DFT results

We ran r2SCAN meta-GGA on Ac₃MnRe₂N₈ (P3̄m1) and found that its Fermi-level DOS projected onto Mn 3d orbitals (per eV per Mn atom) is 0.44, its Fermi-level DOS projected onto Ac 6d orbitals (per eV per Ac atom) is 0.11, its Fermi-level DOS projected onto Ac 5f orbitals (per eV per Ac atom) is 0.041, its Fermi-level DOS projected onto Re 5d orbitals (per eV per Re atom) is 0.41 and its Fermi-level DOS projected onto N 2p orbitals (per eV per N atom) is 0.063.
We ran r2SCAN+U+rVV10 on NaBiMnCl₆ (P3̄1c) and found that its shortest Mn–Cl distance is 2.54 Å, its shortest Bi–Cl distance is 2.72 Å and its shortest Na–Cl distance is 2.81 Å.
We ran r2SCAN meta-GGA on La₂Rh₃AuSn₄ (P4̄m2) and found that its DOS at the Fermi level is 0.66 per eV per atom.
When Y3PdZn3Si2 (P-62m) is calculated with r2SCAN meta-GGA, the interband ε_2 at 0.5 eV is 22, the interband ε_2 at 0.75 eV is 32, the interband ε_2 at 1 eV is 26, the interband ε_2 at 1.25 eV is 21, the interband ε_2 at 1.5 eV is 17 and the interband ε_2 at 2 eV is 18.